Calculated properties

| formula | system | functional | remark | quadrupole coupling C_Q of ¹¹⁵In [MHz] | field-gradient asymmetry η |
|---|---|---|---|---|---|
| InGaZnO4 in the amorphous state | In atom (with a share of the trapped electrons; neighbours O at 2.08, 2.12 and 2.30 Å; nearest metal Zn at 2.50 Å; 2.98 Å from the defect) at an O vacancy holding one H (charge -1; as H on metal; the missing O was bonded to 1 In and 3 Zn; nearest metals Zn at 1.7 Å, Zn at 1.9 Å, Zn at 2.6 Å, In at 3.1 Å and Ga at 3.3 Å) | HSE06 on r2SCAN geometries | such values missed their lab check, which had only other elements; a learned potential made the glass; metals trap two of the electrons, and in HSE06 such forms are almost never as stable as charge +1 | 385 | 0.89 |